Calculated properties

| crystal | case | theory | remark | net Cu growth per cycle (100 °C) [atoms/nm²] | net Cu growth per cycle (200 °C) [atoms/nm²] | net Cu growth per cycle (300 °C) [atoms/nm²] |
|---|---|---|---|---|---|---|
| thermal ALD of Cu on Cu(111) from [CuCl]3, then HCHO | doses: 10 Pa for 2 s then 100 Pa for 10 s, with 5 s purges | a mean-field microkinetic model on r²SCAN+rVV10//rev-vdW-DF2 (worse than guessing on published processes) | this model missed its lab check; growth may be false or begin too cold, as the functionals may put it too far downhill; no growth of Cu | 0.00 | 0.00 | 0.026 |